Computed values

| Crystal | Case | Functional | Remark | ⁷¹Ga quadrupole coupling constant (C_Q) [MHz] |
|---|---|---|---|---|
| melt-quenched amorphous InGaZnO4 (quench rate 270 K/ps) | Ga atom (bonded to 5 O; 2.28 Å from the defect) at interstitial H (charge -1; as a hydroxyl; nearest metals Zn at 2.1 Å, Ga at 2.3 Å, Ga at 2.5 Å, In at 2.9 Å and In at 3.2 Å) | LAK on r2SCAN geometries | such values missed their lab check; a learned potential made the glass; metals trap two of the electrons, and in HSE06 such forms are almost never as stable as charge +1; includes a lasting rearrangement of the glass | 19.2 |